DFT results

Task: estimate the r2SCAN result for Fe₄RhPt (No. 216).
Answer: electronic density of states near the Fermi level (within about 0.4 eV) 0.575 states/eV per atom, near-E_F spin polarization -51.86 % and maximum spin magnetic moment on a single atom 2.926 Bohr magnetons

Task: estimate the SevenNet-l3i5 (machine-learned potential) result for an Oᵢ[0] center in Ti₁₀CuSb₅ (No. 5) (32-site supercell, all Δμ = 0 relative to the elemental phases).
Answer: energy of formation -3.83 eV

Q: What does r2SCAN give for NiSbTe (No. 198)?
A: The volume is 21.3 Å³/atom.

Task: estimate the HSE06 result for Rb₂NaIrBr₆ (No. 164).
Answer: ΔE_f -1.36 eV atom⁻¹

Q: What does PBEsol give for the (10-11) surface of Ca3N2 (P-3m1) (14.8 Å film)?
A: The ionization potential is 2.45 eV.

Q: What does PBEsol give for the (100) surface of IrB (Pnma) (11.5 Å film)?
A: The E_surf is 1.30 J m⁻².

Q: What does r2SCAN+rVV10 give for a sheet of InSiS3 (C2/m) (2 layers)?
A: The effective mass of electrons is 0.50 mₑ.

Q: What does PBEsol give for AgAlGeO₄ (No. 82)?
A: The calculated max. energy gap near E_F is 1.459 eV and the calculated energy of the lowest unoccupied state relative to the highest occupied state is 1.459 eV.